low-density amorphous InGaZnO4 (4.75 g/cm³), O atom (bonded to 2 In and 1 Ga; 3.63 Å from the defect) at an O vacancy (charge 0; the missing O was bonded to 3 In; nearest metals In at 1.9 Å, In at 2.0 Å, In at 3.0 Å, Zn at 3.3 Å and In at 3.6 Å) by DFT-r2SCAN (remark: not checked against measurements; a learned potential made the glass; with the core hole its sign may differ) → initial-state O 1s core-level shift (CLS) from the mean O binding energy in the defect-free film -0.17 eV, O 1s BE shift (initial state only, same atom, defective minus pristine) -0.16 eV